When the titanium aluminum silicide TiAlSi [No. 153] is calculated with DFT-r2SCAN, the electronic DOS in a window of about ±0.2 eV centered on the Fermi energy is 0.690 states/eV per atom.

When CaAuCd3 intermetallic [No. 107] is calculated with r2SCAN+D3(BJ)-ATM, the E_form is -0.37 eV per atom.

We ran DFT-HSE06 on the sodium lead antimonide NaPbSb [No. 129] and found that its calculated VBM–CBM gap is 0.00 eV.

We ran HISS on Hf3V2In intermetallic [No. 65] and found that its electronic DOS in a window of about ±0.2 eV centered on the Fermi energy is 0.243 states/eV per atom, its spin polarization near the Fermi level is -66.60 % and its largest on-site spin moment is 2.545 Bohr magnetons.

When the scandium indium nitride ScInN2 [No. 51] is calculated with DFT-PBEsol, the cell volume per atom is 13.8 Å3/atom.

When Mg3Sc4Hf intermetallic [No. 123] is calculated with PET-OMat-S (machine-learned potential), the cell volume per atom is 23.5 Å3/atom.

When MgWPd6 intermetallic [No. 123] is calculated with DFT-HSE06 (remark: without LO-TO splitting), the top zone-centre optical mode is 249 cm-1.

We ran EAM (force field) on CoPtCu10 intermetallic [No. 12] and found that its cell volume per atom is 11.6 Å3/atom.

When the cesium gallium fluoride Cs2GaF5 [No. 123] is calculated with DFT-r2SCAN, the cell volume per atom is 21.5 Å3/atom.

When tetragonal GeO2 ((110) plane strained biaxially by -1%) is calculated with PBE0, the calculated lowest direct band-gap energy E_dir is 4.695 eV. Measurements on unstrained GeO2 (rutile, P42/mnm) find a band gap of 4.6 eV.

We ran DFT-r2SCAN on the copper oxide Cu3O [No. 182] (lattice fixed to that of Cu3N) and found that its average nearest-neighbor distance is 2.023 Å and its mean bond length between the O site and its 6 nearest neighbours is 2.023 Å.

When SrZn5 intermetallic [No. 216] is calculated with DFT-r2SCAN, the electronic DOS in a window of about ±0.2 eV centered on the Fermi energy is 0.347 states/eV per atom.

When CsRbHCl [No. 160] ((0001) plane strained biaxially by -0.8%) is calculated with DFT-r2SCAN (remark: without LO-TO splitting), the top zone-centre optical mode is 566 cm-1.

When Lu2BiAsO8 [No. 5] (lattice fixed to that of Lu2BiSbO8) is calculated with HISS, the calculated lowest direct band-gap energy E_dir is 3.762 eV.

When GaAlPAs [R3m] (-3% uniaxial strain along [0001], other dimensions held) is calculated with PET-MAD-S 1.6+D3(BJ) (machine-learned potential), the lowest q = 0 optical phonon frequency ν_opt (minus sign if imaginary) is 68.39 cm-1.

When the titanium tantalum niobium nitride TiTaNb2N4 [No. 99] is calculated with DFT (LDA) (remark: doubtful: it includes the strain energy of another functional's geometry), the E_form is -1.83 eV per atom.

When YScCS [No. 160] is calculated with DFT-PBEsol, the calculated VBM–CBM gap is 0.00 eV.

We ran SevenNet-l3i5 (machine-learned potential) on the titanium niobium nitride Ti5NbN6 [No. 164] and found that its modulus of rigidity (Hill average) is 127.9 GPa, its polycrystalline Young's modulus (Hill) is 333.5 GPa, its C11 is 444.6 GPa, its C12 is 193.6 GPa, its C13 is 211.1 GPa and its C33 is 426.6 GPa.

We ran DFT-HSE06 on Ba2AlBiO6 [Fm-3m] (remark: doubtful) and found that its directional harmonic mean hole mass ⟨1/mh*⟩⁻¹ is 0.971 m₀.

We ran DFT (LDA) on Mg6NiPtPd4 intermetallic [No. 139] (+0.8% axial strain in the [001] direction) and found that its calculated VBM–CBM gap is 0.00 eV.

We ran HISS on YNi3Al2 [Cmmm] and found that its electronic DOS in a window of about ±0.2 eV centered on the Fermi energy is 0.503 states/eV per atom.

We ran DFT-PBEsol on fluorite-type AuAl2 and found that its lowest q = 0 optical phonon frequency ν_opt (minus sign if imaginary) is 228.6 cm-1.

When TaWGeSi3 [P4mm] (-0.8% biaxial strain in the (100) plane) is calculated with DFT-r2SCAN, the lowest q = 0 optical phonon frequency ν_opt (minus sign if imaginary) is 140.3 cm-1.

When SbRh3 [No. 221] ((001) plane strained biaxially by -1.2%) is calculated with HISS, the electronic DOS in a window of about ±0.2 eV centered on the Fermi energy is 0.212 states/eV per atom, the avg. Fermi velocity vF is 5.183 10⁵ m/s, the strain energy Es is 5.817 meV atom⁻¹ and the direction-averaged in-plane stress σip (positive for tension) is -5.372 GPa.

When Nb2TiSiC4 [No. 156] (+0.8% axial strain in the [11-20] direction) is calculated with MS1, the cell volume per atom is 13.0 Å3/atom.

We ran DFT-HSE06 on the cesium tin chloride CsSnCl3 [No. 140] and found that its lowest q = 0 optical phonon frequency ν_opt (minus sign if imaginary) is -98.23 cm-1.

When InGa3PSb3 [No. 25] is calculated with HISS, the cell volume per atom is 27.4 Å3/atom.

When AlInAsSb [No. 160] is calculated with DFT-r2SCAN (remark: without LO-TO splitting), the top zone-centre optical mode is 350 cm-1.

When Nb2Fe intermetallic [No. 164] is calculated with MACE-MPA-0 (machine-learned potential), the cell volume per atom is 15.8 Å3/atom.

We ran DFT-PBEsol on NbRh2Zn intermetallic [No. 123] and found that its Debye temperature from elastic constants is 351.8 K.

We ran MACE-MPA-0 (machine-learned potential) on the lanthanum gold sulfide LaAuS2 [No. 12] and found that its cell volume per atom is 28.9 Å3/atom.

We ran DFT-r2SCAN on Cu2Te2S [No. 12] ((001) plane strained biaxially by +3%) and found that its lowest q = 0 optical phonon frequency ν_opt (minus sign if imaginary) is 40.18 cm-1.